Calculated properties

formula & space group & system & functional & remark & result & observed \\
\hline
SrMn$_{2}$BiO$_{6}$ & I4mm, #107 & - & HSE06 & - & max. atomic spin moment m$_{s}$ 3.479 μB & - \\
WMo$_{3}$Te$_{8}$ & Imm2, #44 & uniaxial strain ∥ [100]: +1% & PBE & doubtful: the k-points may have missed a band edge, or a crossing of bands & electron effective mass m* 0.50 mₑ & - \\
rutile TiO$_{2}$ & P4$_{2}$/mnm, #136 & under uniaxial strain of -2.4% in the [001] direction, other dimensions fixed & r²SCANh & - & computed band gap 3.1 eV & unstrained TiO2 (rutile, P42/mnm): band gap = 3.05 eV (crystalline) \\
MgCdSn$_{2}$Se$_{4}$ & Cmmm, #65 & uniaxial strain ∥ [001]: +1.6% & PBEsol & - & near-Fermi-level density of states (DOS, window half-width ≈ 0.2 eV) 0.152 states/eV per atom & - \\